Calculated properties

According to vdW-DF, Au substituting for Co in CoAl2O4 in Fd-3m (1 in 4) (remark: doubtful: the moment doesn't fit the electron count, so bands are partly filled on this k-mesh) has a M_tot per cell of 2.375 μ_B and a largest on-site spin moment of 2.702 μ_B. At the PBE level, N_i^× in ordered Ga0.5Al0.5N in C222, orthorhombic (-1.5% biaxial strain in the (110) plane (cubic {100}), 32-atom supercell) shows a M_tot per cell of 1 μ_B and a largest on-site spin moment of 0.158 μ_B. At the PBE level, a neutral Al vacancy (site 1 of 2) in InAlP2 in P3m1 (32-atom cell) (remark: doubtful: the moment doesn't fit the electron count, so bands are partly filled on this k-mesh) shows a M_tot per cell of 1.536 μ_B and a largest on-site spin moment of 0.193 μ_B. At the LDA level, V_Li^× (next to 4 Li and 4 Sb) in Li3Sb in Fm-3m, cubic (32-atom simulation cell) (remark: doubtful) shows a M_tot per cell of 0.000 μ_B and a largest on-site spin moment of 0.000 μ_B. According to LAK, Cd_In (site 2 of 2) in InGaAlN3 in Cm, monoclinic (substituted fraction x = 1/6) has a M_tot per cell of 1 μ_B and a largest on-site spin moment of 0.214 μ_B. At the PBE level, a neutral Al-on-P antisite (site 1 of 3) in Al4P3As in R3m (32-atom cell) (remark: doubtful) shows a M_tot per cell of 0.222 μ_B and a largest on-site spin moment of 0.022 μ_B. According to PBE+D3(BJ), P_Ga^× in GaAl2P3 in P3m1, trigonal (24-atom simulation cell) has a M_tot per cell of 0.004 μ_B and a largest on-site spin moment of 0.000 μ_B. According to PBE0, Pb_In (site 2 of 3) in ordered In0.75Ga0.25Te in P3m1, trigonal (substituted fraction x = 1/12) (remark: doubtful) has a M_tot per cell of 0.497 μ_B and a largest on-site spin moment of 0.083 μ_B. At the PBEsol level, Mo_Ta in Ta2O5 in Cmmm, orthorhombic (substituted fraction x = 1/8) shows a M_tot per cell of 1 μ_B and a largest on-site spin moment of 0.382 μ_B. According to HSE06, Au_Mg in ordered Hg0.5Mg0.5Se in P3m1, trigonal (substituted fraction x = 1/9) (remark: doubtful) has a M_tot per cell of 1 μ_B. According to PBE, Ge_Al in ordered AlAs0.5P0.5 in P-4m2, tetragonal (substituted fraction x = 1/16) (remark: doubtful: the moment doesn't fit the electron count, so bands are partly filled on this k-mesh) has a M_tot per cell of 0.840 μ_B and a largest on-site spin moment of 0.109 μ_B. At the PBE level, Cd_Al in Ga5AlP6 in P3m1, trigonal (substituted fraction x = 1/4) (remark: doubtful: the moment doesn't fit the electron count, so bands are partly filled on this k-mesh) shows a M_tot per cell of 0.555 μ_B and a largest on-site spin moment of 0.066 μ_B. According to vdW-DF-C09, O_N in a sheet of BN (substituted fraction x = 1/16) has a M_tot per cell of 1 μ_B and a largest on-site spin moment of 0.088 μ_B. According to PBE+D3(BJ), V_B^× in AlBP2 in P-4m2, tetragonal (32-atom simulation cell) (remark: doubtful: the moment doesn't fit the electron count, so bands are partly filled on this k-mesh) has a M_tot per cell of 0.772 μ_B and a largest on-site spin moment of 0.108 μ_B. According to LAK, V_Zr^× in ordered Zr0.5Ti0.5O2 in I-4m2, tetragonal (30-atom simulation cell) has a M_tot per cell of 4 μ_B and a largest on-site spin moment of 1.083 μ_B. At the AM05 level, V_Y^× in rock-salt YN in Fm-3m, cubic (32-atom simulation cell) (remark: doubtful: the moment doesn't fit the electron count, so bands are partly filled on this k-mesh) shows a M_tot per cell of 0.896 μ_B and a largest on-site spin moment of 0.069 μ_B. According to PBEsol, Y substituting for Ca in CaHF in F-43m (1 in 8) has a M_tot per cell of 0.999 μ_B and a largest on-site spin moment of 0.321 μ_B. At the revPBE level, B_C in LiC in Immm, orthorhombic (1-in-16 doping, with -1.5% equibiaxial strain parallel to (100)) shows a M_tot per cell of 1 μ_B and a largest on-site spin moment of 0.348 μ_B. At the LDA level, N_O in BeO in P42/mnm, tetragonal (6.25% N-doped) shows a M_tot per cell of 1 μ_B and a largest on-site spin moment of 0.679 μ_B. According to PBEsol, In_Si (site 1 of 2) in SnGe2Si3N8 in C2, monoclinic (substituted fraction x = 1/6) has a M_tot per cell of 0.998 μ_B and a largest on-site spin moment of 0.166 μ_B. At the PBEsol+D3(BJ) level, Sb_Sn (4-fold site) in Sn3N4 in I41/amd, tetragonal (substituted fraction x = 1/12) (remark: doubtful) shows a M_tot per cell of 0.220 μ_B and a largest on-site spin moment of 0.044 μ_B. At the PBE level, C_N (site 1 of 2) in β-NaFeO2-type MgSiN2 (substituted fraction x = 1/16) shows a M_tot per cell of 1 μ_B and a largest on-site spin moment of 0.675 μ_B. At the r2SCAN level, N substituting for O (5-fold site) in BaBe3O4 in P-62c (1 in 32) shows a M_tot per cell of 1 μ_B and a largest on-site spin moment of 0.547 μ_B. At the PBE level, Bi_Te in zincblende MgTe (substituted fraction x = 1/16) shows a M_tot per cell of 0.996 μ_B and a largest on-site spin moment of 0.268 μ_B. According to r2SCAN, Zn_Bi in a sheet of Bi2Te3 (12.5% Zn-doped) (remark: doubtful: the moment doesn't fit the electron count, so bands are partly filled on this k-mesh) has a M_tot per cell of 0.774 μ_B and a largest on-site spin moment of 0.070 μ_B. At the PW91 level, As_O (site 2 of 3) in TiSi3O8 in Immm, orthorhombic (substituted fraction x = 1/24) shows a M_tot per cell of 0.999 μ_B and a largest on-site spin moment of 0.634 μ_B. At the LDA level, Si substituting for Ga (site 1 of 4) in δ-GaSe in P63mc (12.5% Si) (remark: doubtful) shows a M_tot per cell of 0.001 μ_B and a largest on-site spin moment of 0.000 μ_B. According to PBE, V_Al^× in AlB2N3 in Cmc21, orthorhombic (48-atom simulation cell) has a M_tot per cell of 1 μ_B and a largest on-site spin moment of 0.334 μ_B. At the PBE+D3(BJ) level, V_Al^× (site 3 of 8) in ordered AlP0.375As0.625 in R3m, rhombohedral (48-atom simulation cell) (remark: doubtful: the moment doesn't fit the electron count, so bands are partly filled on this k-mesh) shows a M_tot per cell of 1.667 μ_B and a largest on-site spin moment of 0.152 μ_B. At the PBEsol level, N_C in a sheet of C (in-plane strain ε_xx = ε_yy = +1.5%, 3.12% N) (remark: doubtful: the moment doesn't fit the electron count, so bands are partly filled on this k-mesh) shows a M_tot per cell of 0.556 μ_B and a largest on-site spin moment of 0.062 μ_B. According to revPBE, V_Li^× in Suzuki phase Li6MgF8 (30-atom simulation cell) has a M_tot per cell of 1 μ_B and a largest on-site spin moment of 0.127 μ_B. According to PBEsol, Al_Mg (site 3 of 3) in ordered Mg0.75Zn0.25F2 in Pmmm, orthorhombic (substituted fraction x = 1/9) (remark: doubtful) has a M_tot per cell of 0.163 μ_B and a largest on-site spin moment of 0.019 μ_B.